Simulation summary

Within DD-PBE0 on HSE06 geometries, Be replacing Si complexed with a H interstitial (Be(Si)–Hᵢ) in 4H-silicon carbide (4H polytype, charge 0, spin 1/2, on the quasi-cubic site of Si, about C1 symmetry, nucleus: Si with 4 C at 1.87 to 1.92 Å, 1.87 Å from the atom with the most spin) is found to have a N↑ − N↓ in the atom's Voronoi cell of 0.004 electrons. Mn replacing Ga complexed with a F interstitial (Mn(Ga)–Fᵢ) in wurtzite gallium(III) nitride (#186) (charge -1, spin 2, about Cs symmetry, nucleus: Mn with 1 F at 1.82 Å and 4 N at 1.95 to 2.08 Å, part of the defect and with the most spin) was studied in r²SCAN on HSE06 geometries, where its N↑ − N↓ in the atom's Voronoi cell equals 3.689 electrons. O replacing P complexed with a vacant Ga site (O(P)–Va(Ga)) in 3C-gallium(III) phosphide (charge -1, spin 1/2, about C1 symmetry, nucleus: Ga with 4 P at 2.36 to 2.41 Å, 5.58 Å from the atom with the most spin) was studied in r²SCAN on HSE06 geometries, where its N↑ − N↓ in the atom's Voronoi cell equals 0.026 electrons. Within r²SCAN on HSE06 geometries, a Sn substitutional complexed with a Te substitutional (Sn(Si)–Te(Si)) in silicon-I (charge +1, spin 1/2, about C3v symmetry, nucleus: Si with 4 Si at 2.35 to 2.36 Å, 5.74 Å from the atom with the most spin, mean of 3 alike) (remark: probably depends on the cell's size) is found to have a N↑ − N↓ in the atom's Voronoi cell of 0.004 electrons. Lu replacing Hf complexed with Ti replacing Hf (Lu(Hf)–Ti(Hf)) in monoclinic hafnia (charge 0, spin 1/2, about C1 symmetry, nucleus: O with 1 Ti at 1.82 Å, 1 Hf at 2.19 Å and 1 Lu at 2.24 Å, 2.58 Å from the atom with the most spin) was studied in r²SCAN on HSE06 geometries, where its N↑ − N↓ in the atom's Voronoi cell equals 0.109 electrons. Co replacing Hf (Co(Hf)) in ordered Hf₀.₅Zr₀.₅O₂ (#7) (polar orthorhombic phase, Hf and Zr in alternate (001) planes, charge -1, spin 2, about C1 symmetry, nucleus: Hf with 7 O at 2.02 to 2.31 Å, 3.7 Å from the atom with the most spin) was studied in PBEsol on HSE06 geometries, where its N↑ − N↓ in the atom's Voronoi cell equals 0.007 electrons. A vacant Zr site (Va(Zr)) in zirconium orthosilicate (#141) (charge -1, spin 1/2, about C1 symmetry, nucleus: Si with 4 O at 1.58 to 1.66 Å, 3.25 Å from the atom with the most spin) was studied in hybrid DFT (HSE06) (remark: this charge is never the stable one; the state is in doubt), where its N↑ − N↓ in the atom's Voronoi cell equals 0.000 electrons. Within PBEsol on HSE06 geometries, Os replacing Si (Os(Si)) in β-silicon nitride (charge -1, spin 1/2, about Cs symmetry, nucleus: Si with 4 N at 1.66 to 1.75 Å, 3.09 Å from the atom with the most spin, mean of 2 alike) is found to have a N↑ − N↓ in the atom's Voronoi cell of 0.018 electrons. Sc replacing La (Sc(La)) in A-lanthana (charge +1, spin 1/2, about Cs symmetry, nucleus: La with 7 O at 2.30 to 2.74 Å, 2.74 Å from the atom with the most spin) was studied in hybrid DFT (HSE06), where its N↑ − N↓ in the atom's Voronoi cell equals 0.008 electrons, its atomic s spin population ρ_s (PAW sphere) equals 0.001 electrons, its p contribution to the site's PAW-sphere spin magnetisation equals 0.007 electrons, its d-projected spin magnetization within the atom's PAW sphere equals -0.002 electrons and its f-electron spin density integrated over the atomic PAW sphere equals 0.002 electrons. Within DD-PBE0 on HSE06 geometries, Ca replacing Al complexed with Ca replacing Al (Ca(Al)–Ca(Al)) in w-aluminum nitride (charge +1, spin 3/2, about C1 symmetry, nucleus: Al with 4 N at 1.85 to 1.90 Å, 3.54 Å from the atom with the most spin) (remark: the ground state is unsure) is found to have a N↑ − N↓ in the atom's Voronoi cell of -0.006 electrons. Within PBEsol on HSE06 geometries, Si on Hf's site next to a vacancy of Hf in HfSiO4 (I41/amd) (charge -1, spin 1/2, about C1 symmetry, nucleus: Si with 4 O at 1.61 to 1.70 Å, 1.7 Å from the atom with the most spin) is found to have a N↑ − N↓ in the atom's Voronoi cell of -0.005 electrons. Li replacing Ga complexed with Si replacing Ga (Li(Ga)–Si(Ga)) in β-gallium(III) oxide (charge 0, spin 1/2, on the Ga site with 4 O at a mean 1.84 Å and the Ga site with 4 O at a mean 1.84 Å, about C1 symmetry, nucleus: Si with 4 O at 1.60 to 1.67 Å, part of the defect, 4.64 Å from the atom with the most spin) was studied in r²SCAN on HSE06 geometries, where its N↑ − N↓ in the atom's Voronoi cell equals 0.000 electrons. Hf replacing Y complexed with a vacant Y site (Hf(Y)–Va(Y)) in cubic yttria (charge -1, spin 1/2, on the Y site with 6 O at a mean 2.28 Å and the Y site with 6 O at a mean 2.28 Å, about C1 symmetry, nucleus: Y with 6 O at 2.11 to 2.40 Å, 2.4 Å from the atom with the most spin) was studied in hybrid DFT (HSE06) (remark: this charge is never the stable one), where its N↑ − N↓ in the atom's Voronoi cell equals -0.005 electrons, its atomic s spin population ρ_s (PAW sphere) equals -0.001 electrons, its p contribution to the site's PAW-sphere spin magnetisation equals -0.002 electrons, its d-projected spin magnetization within the atom's PAW sphere equals -0.006 electrons and its f-electron spin density integrated over the atomic PAW sphere equals 0.001 electrons. O replacing P complexed with a vacant In site (O(P)–Va(In)) in zinc-blende indium(III) phosphide (charge -1, spin 1/2, about Cs symmetry, nucleus: In with 4 P at 2.55 to 2.57 Å, 2.55 Å from the atom with the most spin) was studied in PBEsol on HSE06 geometries, where its N↑ − N↓ in the atom's Voronoi cell equals 0.004 electrons. Sc replacing Zr complexed with Ta replacing Zr (Sc(Zr)–Ta(Zr)) in monoclinic zirconium dioxide (charge -1, spin 1/2, about C1 symmetry, nucleus: Ta with 7 O at 2.02 to 2.24 Å, part of the defect and with the most spin) was studied in r²SCAN on HSE06 geometries, where its N↑ − N↓ in the atom's Voronoi cell equals 0.587 electrons. Mn replacing Sn (Mn(Sn)) in rutile stannic oxide (#136) (charge +1, spin 2, about C2v symmetry, nucleus: Sn with 6 O at 2.02 to 2.25 Å, 3.94 Å from the atom with the most spin, mean of 2 alike) was studied in r²SCAN on HSE06 geometries, where its N↑ − N↓ in the atom's Voronoi cell equals -0.006 electrons. Within hybrid DFT (HSE06), interstitial Ag in alpha-Al2O3 (R-3c) (charge 0, spin 1/2, about C3 symmetry, nucleus: Ag with 2 Al at 2.17 to 2.41 Å and 6 O at 2.22 to 2.27 Å, part of the defect, 2.17 Å from the atom with the most spin) (remark: this charge is never the stable one) is found to have a N↑ − N↓ in the atom's Voronoi cell of 0.183 electrons, an atomic s spin population ρ_s (PAW sphere) of 0.058 electrons, a p contribution to the site's PAW-sphere spin magnetisation of 0.025 electrons, a d-projected spin magnetization within the atom's PAW sphere of 0.014 electrons and a f-electron spin density integrated over the atomic PAW sphere of 0.004 electrons. A Ga antisite on the As site complexed with a vacant As site (Ga(As)–Va(As)) in zinc-blende gallium(III) arsenide (charge 0, spin 1/2, about C1 symmetry, nucleus: Ga with 1 Ga at 2.41 Å and 3 As at 2.45 to 2.50 Å, 2.41 Å from the atom with the most spin) was studied in DD-PBE0 on HSE06 geometries, where its N↑ − N↓ in the atom's Voronoi cell equals 0.020 electrons. Within PBEsol on HSE06 geometries, P on Ge's site next to P on Si's site in zinc-blende SiGe (F-43m) (an ordered alloy, charge +1, spin 1/2, about C3v symmetry, nucleus: P with 3 Ge at 2.38 Å and 1 P at 2.68 Å, part of the defect and with the most spin) is found to have a N↑ − N↓ in the atom's Voronoi cell of 0.250 electrons. Ag on Si's site in α-quartz SiO2 (P3221) (charge +1, spin 1, about C1 symmetry, nucleus: Si with 4 O at 1.59 to 1.70 Å, 1.7 Å from the atom with the most spin, mean of 2 alike) was studied in r²SCAN on HSE06 geometries (remark: a lower, rearranged state exists; may be spin-contaminated), where its N↑ − N↓ in the atom's Voronoi cell equals -0.011 electrons. Within PBEsol on HSE06 geometries, a Hg substitutional (Hg(Ge)) in alpha-germanium (at the measured lattice, charge 0, spin 1, about C3v symmetry, nucleus: Ge with 4 Ge at 2.42 to 2.45 Å, 4.1 Å from the atom with the most spin, mean of 3 alike) (remark: the ground state is unsure; probably depends on the cell's size; sensitive to the k-mesh) is found to have a N↑ − N↓ in the atom's Voronoi cell of 0.011 electrons. Rh on Ga's site in InGaZnO4 (P2/m) (Ga and Zn ordered in rows, charge -1, spin 1/2, about Cs symmetry, nucleus: Rh with 5 O at 2.07 to 2.25 Å, part of the defect and with the most spin) was studied in r²SCAN on HSE06 geometries, where its N↑ − N↓ in the atom's Voronoi cell equals 0.790 electrons. Ag replacing Zn complexed with a vacant Zn site (Ag(Zn)–Va(Zn)) in wurtzite zinc(II) oxide (charge +1, spin 1, about C1 symmetry, nucleus: Ag with 4 O at 1.89 to 2.25 Å, part of the defect, 4.67 Å from the atom with the most spin) was studied in PBEsol on HSE06 geometries (remark: the ground state is unsure), where its N↑ − N↓ in the atom's Voronoi cell equals -0.002 electrons.